Simulation summary

crystal & symmetry & system & measured & functional & remark & result \\
\hline
Mg3Cd3Te5S & P31m & - & - & LDA & doubtful: it includes the strain energy of another functional's geometry & heat of formation -0.63 eV/atom \\
LiCo3Fe3Si2Ge2 & R3m & - & - & PET-OMat-S (machine-learned potential) & - & cell volume per atom 12.1 Å³ per atom \\
tantalum tin selenide (TaSnSe4) & P2/m & - & - & PBE+D3(BJ) & - & N(E) within ~0.2 eV of E_F 0.422 states/eV per atom \\
magnesium zirconium nitride (MgZrN2) & R-3m & - & - & PBE & - & unit cell dimension a 3.220 Å; c-axis length 15.43 Å \\
hcp Fe(10-10) slab & P63/mmc & 8.5 Å slab & Fe (Im-3m): mean surface energy 1.95 J/m² & PET-OMAD-S (machine-learned potential) & - & surface energy σ 3.26 J/m² \\
6R-TaS2 & - & - & TaS2 (hexagonal): formation enthalpy -354 kJ/mol (298 K) & PBE+D3(BJ) & - & heat of formation -1.19 eV/atom \\
hexagonal close-packed Re & - & point defect Zn_Re, 1 of 36 replaced & - & LDA & - & N(E) within ~0.4 eV of E_F 0.844 states/eV per atom \\
Cs2P3 & Fmmm & K substituting for Cs (10-fold site), 1 in 12 & - & HSE06@PBE & - & computed largest gap near E_F 1.286 eV; computed gap between the highest occupied and lowest unoccupied levels 1.286 eV \\
MoSeTe & R3m & sheet, 2 layers & - & rSCAN & doubtful & ionization energy 5.66 eV \\
Li2Sr2CTe(100) slab & Pmn21 & 8.2 Å slab & - & PBEsol & - & surface energy σ 0.46 J/m² \\
ordered In0.6Al0.4P & Cm & - & - & PBE & - & unit cell dimension a 7.069 Å; b lattice parameter 4.081 Å; c-axis length 16.87 Å \\
titanium nickel germanide (TiNiGe2) & Pmn21 & (100) surface, 9.8 Å slab & - & LDA & - & computed energy gap 0.00 eV \\